Computed values

- Ba2SrTi3O9 [Pm], -1.2% biaxial strain in the (001) plane: r²SCAN lattice constant a 3.947 Å, lattice constant b 3.909 Å, lattice constant c 12.20 Å, density 5.734 g/cm³, mean distance to the nearest neighbour 2.078 Å, shortest distance from Ba to its first shell of neighbours 2.781 Å
- manganese(II) titanate-I, -3% equibiaxial strain in (0001): r²SCAN lattice constant a 4.969 Å, lattice constant c 14.62 Å, density 4.807 g/cm³, mean distance to the nearest neighbour 1.905 Å, shortest distance from O to its first shell of neighbours 1.866 Å, longest distance from O to its first shell of neighbours 2.213 Å [measured: unstrained MnTiO3 (E2_2 (ilmenite type), R-3): a = 5.14, c = 14.36 Å; unstrained MnTiO3 (R-3): density = 4.55 g/cm³]
- Ca3Fe4Ge4 [I-42m]: PBE lattice constant a 7.391 Å, lattice constant c 7.421 Å
- K3NaCrCl6 [#166]: r²SCAN lattice constant a 12.71 Å, lattice constant c 6.786 Å, density 2.125 g/cm³, mean distance to the nearest neighbour 2.702 Å, shortest distance from Cl to its first shell of neighbours 2.524 Å, longest distance from Cl to its first shell of neighbours 2.524 Å
- InGaPAs [#6], +3% equibiaxial strain in (100): PBEsol lattice constant a 7.003 Å, lattice constant b 4.188 Å, lattice constant c 7.295 Å, density 4.820 g/cm³, mean distance to the nearest neighbour 2.474 Å, shortest distance from In to its first shell of neighbours 2.559 Å
- GaNbCGe [R3m]: PBE lattice constant a 3.359 Å, lattice constant c 21.37 Å, density 5.899 g/cm³, mean distance to the nearest neighbour 2.163 Å
- In2GaAsSb2 [P3m1], at 3 GPa: PBE lattice constant a 4.400 Å, lattice constant c 10.79 Å, density 5.668 g/cm³, mean distance to the nearest neighbour 2.642 Å, shortest distance from Ga to its first shell of neighbours 2.634 Å, longest distance from Ga to its first shell of neighbours 2.673 Å
- Sn2AsI [Pmc21]: rev-vdW-DF2 lattice constant a 4.227 Å, lattice constant b 4.946 Å, lattice constant c 12.13 Å, density 5.754 g/cm³, mean distance to the nearest neighbour 2.821 Å, shortest distance from As to its first shell of neighbours 2.647 Å
- InAl3P2As2 [#25], P = 1.5 GPa: r²SCAN lattice constant a 3.980 Å, lattice constant b 3.993 Å, lattice constant c 11.30 Å, density 3.768 g/cm³, mean distance to the nearest neighbour 2.412 Å, shortest distance from Al to its first shell of neighbours 2.372 Å
- Ba10N5ClBr4 [#166]: PBEsol lattice constant a 4.085 Å, lattice constant c 116.7 Å, density 5.311 g/cm³, mean distance to the nearest neighbour 2.928 Å
- Janus SnSSe, -1% equibiaxial strain in (0001): PBE+D3(BJ) lattice constant a 3.716 Å, lattice constant c 5.965 Å, density 5.348 g/cm³, mean distance to the nearest neighbour 2.633 Å, shortest distance from Sn to its first shell of neighbours 2.604 Å, longest distance from Sn to its first shell of neighbours 2.691 Å
- MnSnN2 [C2/m], +2.4% biaxial strain in the (010) plane: PBE lattice constant a 5.676 Å, lattice constant b 3.192 Å, lattice constant c 5.748 Å, density 6.797 g/cm³, mean distance to the nearest neighbour 2.282 Å, shortest distance from N to its first shell of neighbours 2.261 Å
- In2AlAs2Sb [#119]: PBE lattice constant a 4.371 Å, lattice constant c 18.51 Å, density 4.961 g/cm³, mean distance to the nearest neighbour 2.635 Å
- Cu8Sb3As [#99]: PBEsol lattice constant a 3.914 Å, lattice constant c 12.00 Å, density 8.570 g/cm³, mean distance to the nearest neighbour 2.538 Å
- Ta2NbC3 [P-3m1]: r²SCAN lattice constant a 3.158 Å, lattice constant c 7.749 Å, density 12.18 g/cm³, mean distance to the nearest neighbour 2.226 Å
- PbCaFeTaO6 [#216], P = 3 GPa: PBE lattice constant a 7.779 Å, density 8.186 g/cm³, mean distance to the nearest neighbour 2.083 Å, shortest distance from O to its first shell of neighbours 1.907 Å, longest distance from O to its first shell of neighbours 1.983 Å, change in volume -1.562 %
- TiVO4 [I-4m2], -3.6% uniaxial strain along [001]: PBE lattice constant a 3.808 Å, lattice constant c 9.232 Å, density 4.040 g/cm³, mean distance to the nearest neighbour 1.931 Å, shortest distance from Ti to its first shell of neighbours 1.941 Å, longest distance from Ti to its first shell of neighbours 2.000 Å
- Cd5SeTe4 [R3m], -1.6% biaxial strain in the (0001) plane: PBEsol lattice constant a 4.465 Å, lattice constant c 56.25 Å, density 5.906 g/cm³, mean distance to the nearest neighbour 2.741 Å, shortest distance from Te to its first shell of neighbours 2.778 Å, longest distance from Te to its first shell of neighbours 2.811 Å
- HfSnS2Se2, ultrathin sheet, uniaxial strain εyy = -2%, y in-plane and ⊥ shortest lattice vector: r²SCAN lattice constant a 3.739 Å, lattice constant b 6.407 Å, mean distance to the nearest neighbour 2.578 Å, height between the outermost atoms 3.060 Å, shortest distance from S to its first shell of neighbours 2.517 Å, longest distance from S to its first shell of neighbours 2.685 Å
- NbSe2, sheet: LDA lattice constant a 3.399 Å, mean distance to the nearest neighbour 2.574 Å, height between the outermost atoms 3.332 Å, shortest distance from Se to its first shell of neighbours 2.574 Å, longest distance from Se to its first shell of neighbours 2.574 Å
- YScInN3 [P3m1], -3% uniaxial strain along [0001]: PBEsol lattice constant a 3.345 Å, lattice constant c 7.711 Å, density 6.460 g/cm³, mean distance to the nearest neighbour 2.296 Å, shortest distance from Sc to its first shell of neighbours 2.241 Å, longest distance from Sc to its first shell of neighbours 2.309 Å
- hexagonal lanthana, +1% strain applied along the [1-100] axis: PBE lattice constant a 3.963 Å, lattice constant c 6.178 Å, density 6.492 g/cm³, mean distance to the nearest neighbour 2.443 Å, shortest distance from O to its first shell of neighbours 2.373 Å, longest distance from O to its first shell of neighbours 2.790 Å [measured: unstrained La2O3 (P-3m1): density = 6.51 g/cm³ (approximate); unstrained La2O3 (hexagonal La2O3 type, P-3m1): a = 3.93, c = 6.12 Å (X-ray diffraction)]
- InScN2 [#156]: r²SCAN lattice constant a 3.553 Å, lattice constant c 5.493 Å, density 5.193 g/cm³, mean distance to the nearest neighbour 2.123 Å
- SmCo2Al3 [#191]: PBEsol lattice constant a 5.383 Å, lattice constant c 3.774 Å, density 6.123 g/cm³, mean distance to the nearest neighbour 2.555 Å, shortest distance from Co to its first shell of neighbours 2.444 Å, longest distance from Co to its first shell of neighbours 2.444 Å